r2SCAN+rVV10 with HSE06 band edges run on BiSbTe3 (P2/m, no. 10), Be-for-Bi substitution, an ordered alloy (remark: this method missed its lab check) finished: highest stable charge = 0.00 e, lowest stable charge = -1 e
DD-RSH-CAM run on wurtzite BeO (P63mc), Bi on Be's site (remark: a further charge may be stable) finished: highest stable charge = 3 e, lowest stable charge = -5 e